Nb2Ta2N5 (#8); PET-MAD-S 1.6 (machine-learned potential); formation energy per atom -1.3 eV per atom
ThCs2H2S4 (#2), (110) surface plane, 6.5 Å film; DFT (r2SCAN); ionization potential (IP) 4.8 eV
Ge6SSe4Te (#1), Bi at the Te position, 1 in 4; DFT (r2SCAN); theoretical occupied-unoccupied gap 0.000 eV
Ti2CaSrO6 (#121), (100) surface plane, 8.1 Å film; DFT (PBEsol); CBM depth below vacuum 3.7 eV
ZnTe (F-43m), Mo substituting for Zn, 1 in 16; hybrid DFT (HSE06); theoretical largest gap near EF 1.494 eV; theoretical occupied-unoccupied gap 1.494 eV; vs lab value: undoped ZnTe (F-43m): band gap 2.26 eV (298 K)
Sc8Se (P-62m), neutral Sc interstitial, 27-atom cell; DFT (r2SCAN); maximum host-atom displacement 0.792 Å
C15 NbCr2 (Fd-3m), Re substituting for Cr, 1 in 16; hybrid DFT (HSE06); energy of substitution -1.5 eV
Ag2CuAsO4 (P1), S substituting for O (site 3 of 4), 1 in 16; DFT (r2SCAN); energy of substitution 1.5 eV